First-principles data

| Formula | Space group | System | Functional | Remark | Result |
|---|---|---|---|---|---|
| (0001)-oriented wurtzite-phase ZnO, surface-hydroxylated to 5.6 bridging OH groups/nm² | - | surface Zn atom (bonded to 3 O, and to O of the adsorbate; 1.4 Å below the adsorbate-free surface's top heavy atom) beside the adsorbed product of the step OH* + EtOH → OEt* + H2O, coverage 0.92 per nm² | PBEsol ΔSCF on r2SCAN+rVV10 geometries | the slab has an unscreened polarization field; the slab's own field lowers the top's lines by roughly 0.2 eV against the substrate's; its calibration, in a metal, may not carry over; the product may have lower forms | Zn 2p3/2 BE (vs. E_vac of the adsorbate-free surface, one-point calibration to experiment) 1024.31 eV |
| corundum (alumina) | - | Al-site Ga neighboring a vacancy on the O sublattice, charge +1, spin 1/2, about C1 symmetry, nucleus: O with 4 Al at 1.88 to 1.96 Å, 3.13 Å from the atom with the most spin | r2SCAN on HSE06 geometries | this charge is never the stable one; in a test radical the isotropic part was over 25% off the all-electron value | ¹⁷O isotropic hyperfine coupling constant -20.6 MHz; ¹⁷O dipolar hyperfine coupling T (A∥ = a_iso + 2T) -4.80 MHz |
| rhombohedral lanthanum aluminate | - | interstitial W | r2SCAN with HSE06 band edges | a lower state may be missing; spin-orbit coupling matters here, and is left out; less sure for a partly filled d or f shell; r2SCAN misplaces the host's 4f levels; an unsure finite-size correction; the host's gap may be too narrow; the guest may have taken a host atom's site | (6+/5+) defect level above the top of the valence band 2.15 eV; (6+/5+) defect level below the bottom of the conduction band 3.17 eV; (5+/2+) defect level above the top of the valence band 2.76 eV; (5+/2+) defect level below the bottom of the conduction band 2.56 eV |
| β-ZrF4(100) | - | ligand transfer F* + AlCl(CH3)2 → CH3* + AlFCl(CH3), which hands CH3 to a top Zr atom (originally bonded to 6 F; already with 1 CH3 in place of as many F), 1.54 nm² cell | r2SCAN+rVV10 | not checked against measurements | adsorption energy before reaction (negative if bound) -1.77 eV; energy change from the separated reactants to the products as adsorbed, desorption not included -0.89 eV; ΔE_r between separated reactants and separated products, surface in its lowest-lying structure found 0.61 eV |
| reaction SiI* + H* → HI* + Si* on Si-terminated NiSi2(111) precovered with 15.6 Si per nm² | - | 1.15 nm² cell | harmonic transition-state theory on optB88-vdW//rev-vdW-DF2 | the same calculation in rev-vdW-DF2 missed its lab check on clean surfaces' barriers; the surface itself rearranges; no saddle, and the path may rise further | log10(k_f/s⁻¹) at 200 °C, per site at unit coverages -7.2; log10(k_f/s⁻¹) at 300 °C, per site at unit coverages -3.7; log10(k_f/s⁻¹) at 400 °C, per site at unit coverages -1.2 |
| non-crystalline In–Ga–Zn oxide with [In]:[Ga]:[Zn] = 1:3:2 | - | H that isn't a hydroxyl's at an O vacancy holding one H (charge 0; with one electron trapped on metals) | HSE06 on r2SCAN geometries | not checked against measurements; a learned potential made the glass; such forms are almost never the stable ones; some sites may ionize in a larger cell; some sites have a separate and much higher structure than the next lower charge's | mean ¹H A_iso over 23 sites 59 MHz; ¹H isotropic hyperfine coupling a_iso (lowest of 23 sites) 1.0 MHz; highest isotropic hyperfine constant a_iso of ¹H across 23 sites 220 MHz; ¹H isotropic hyperfine coupling (A_iso) scatter (1σ, N = 23 sites) 65 MHz; isotropic ¹H hyperfine coupling, mean over the 6 sites where it's bonded to 2 Ga 39 MHz |
| AlI2–I bond-breaking step AlI3* → AlI2* + I* on Al-terminated Al3Ti(110) with 8.6 CH3 nm⁻² preadsorbed | - | 1.4 nm² cell | harmonic transition-state theory on optB88-vdW//rev-vdW-DF2 | the same calculation in rev-vdW-DF2 missed its lab check on clean surfaces' barriers; the layer has a lower arrangement that the search missed; the layer is metastable; only an estimate, as no saddle converged; may be too fast, as any rise to the separated fragments isn't counted | log₁₀ of the forward rate constant k_f (s⁻¹) at 200 °C -21.3; log₁₀ of the forward rate constant k_f (s⁻¹) at 300 °C -15.4; log₁₀ of the forward rate constant k_f (s⁻¹) at 400 °C -11.2; decadic logarithm of the reactive sticking coefficient at 300 °C in the absence of blocking by the layer -24.5 |
| Al substituting for W at the coincidence interface of tetragonal WSi2(110) with N-terminated TiN(111) | - | one solute atom per 0.71 nm², matched at 4:9 surface cells, rotated by 0.2°, TiN strained by 1.2% and 0.4% | DFT-r2SCAN | not checked against measurements; an idealized interface, with no sites tried inside the TiN; the fracture surfaces are metastable | FS segregation energy on the TiN side of the fracture with respect to substitutional solute in bulk WSi2 (negative favors segregation) -5.92 eV |
| amorphous Ta2O5 with 4.7 OH per nm² | - | Ti atom (in C4H12N2Ti; bonded to 2 N, and to 3 O of the surface) of the adsorbed product of the step O-H* + O-Ti(NMe2)3* → (O)2Ti(NMe2)2* + HNMe2 (earlier: Ti(NMe2)4 binds at O-H and loses NMe2 as HNMe2), coverage 0.79 per nm² | HSE06 ΔSCF on r2SCAN+rVV10 geometries | not checked against measurements; one small patch, and a learned potential made the glass; the surface is metastable, as it has a lower form; the product may have lower forms; less sure for a transition metal in a compound | core-level Ti 2p3/2 binding-energy shift (relative to Ti bonded to 4 N in gaseous Ti(NMe2)4) 0.41 eV |
| N-on-O substitution near the SiO2/polar GaN interfaces | - | 1.3 Å into the amorphous SiO2 from interface 1, the Ga face, (0001), of GaN against SiO2, at a site bonded to 1 Ga + 1 Si | DFT-HSE06 | one site in one model; a metastable level; includes a wider rearrangement of the stack; this method missed its lab check | (+2/+1) charge transition level above the VBM of GaN 0.83 eV; E_C − E_t (+2/+1, GaN) 2.38 eV; ε(+2/+1) − E_VBM, a-SiO2 1.87 eV; trap depth below the conduction band of amorphous SiO2, +2/+1 transition 5.60 eV |
| uncovered β-Ga2O3(010) | - | reaction TiCl4 → TiCl3* + Cl* (dissociative adsorption), 1.37 nm² cell | r2SCAN+rVV10 | this method missed its lab check on barriers; a higher saddle may lie on the way; a lower path may exist; other bonds change too; the saddle covers only a later part of the step | E_act, measured from the start of the reaction coordinate 0.02 eV; E_TS − E(separated reactants) -3.38 eV |
| ordered Hf0.5Zr0.5O2 | Pc | Hf-site Rh, net spin 2 μB at charge +1 and 1 μB at charge 0 | DFT-r2SCAN | such values missed their lab check | Franck–Condon energy E_FC in final charge state +1, from the ground-state geometry of initial charge state 0 0.73 eV; dimensionless Huang–Rhys coupling constant S for the defect relaxing in charge state +1 from its charge 0 geometry 19; effective phonon energy ħΩ in charge state +1, along the +1/0 configuration coordinate 29 meV; Franck–Condon energy E_FC in final charge state 0, from the ground-state geometry of initial charge state +1 0.83 eV; dimensionless Huang–Rhys coupling constant S for the defect relaxing in charge state 0 from its charge +1 geometry 22; effective phonon energy ħΩ in charge state 0, along the +1/0 configuration coordinate 29 meV |